| Formula | Case | Theory | d(Ta–Cl) at the TS (bond cleaved) [Å] | Lower limit of the transition-state imaginary frequency [cm⁻¹] |
|---|---|---|---|---|
| bare Al(111) surface | reaction TaCl5 → TaCl4* + Cl* (dissociative adsorption), lateral cell area of 1.10 nm² | r2SCAN+rVV10 | 3.25 | 61 |